Computed values

r2SCAN + one-dimensional multiphonon theory with HSE06 coupling gives the Va_O defect in o-HfO2 (space group Pca21) (on the O site with 4 Hf neighbours at a mean 2.18 Å, net spin 0 μB at charge +2 and 1 μB at charge +1, in a metastable form at charge +1) (remark: such values missed their lab check badly, and real capture can be far faster) a direct NMP hole capture cross section, 300 K, charge state +1 of 2.1e-23 cm².